BaFe(SO4)2 [#12] by r2SCAN+U → mean atomic volume 14.2 Å³/atom
CoNb3S6 [#182] by DFT-r2SCAN → mean atomic volume 17.5 Å³/atom
Cu2GaSiPS3 [#31] by DFT-r2SCAN → mean atomic volume 18.1 Å³/atom
trilithium bismuthide [#194] by DFT-r2SCAN → mean atomic volume 19.3 Å³/atom
K2FeIO6 [#166] by DFT-r2SCAN → mean atomic volume 12.8 Å³/atom
Ca3As4 [#72] by DFT-r2SCAN → mean atomic volume 24.7 Å³/atom
lithium antimony hexafluoride [#149] by DFT-PBE → mean atomic volume 13.4 Å³/atom
MnVOF4 [#9] by DFT-PBE → mean atomic volume 13.2 Å³/atom